Crystal, Case, Functional, Rise in potential energy 34.25 fs into the simulation [eV], Rise in potential energy 42.48 fs into the simulation [eV], Rise in potential energy 50.21 fs into the simulation [eV], Rise in potential energy 60.47 fs into the simulation [eV], Rise in potential energy 71.51 fs into the simulation [eV]
α-cristobalite SiO2(101) with 4.9 F per nm², "recoil ejection of Si from the surface, kick along the outward normal to the Si atom, which has 4 Si-O bonds to the surface and lies 2.44 Å below the highest atom, 1.63 nm² cell at 0 K, one trajectory after a recoil of 32.23 eV", r2SCAN molecular dynamics, 21.18, 22.97, 23.55, 23.68, 24.00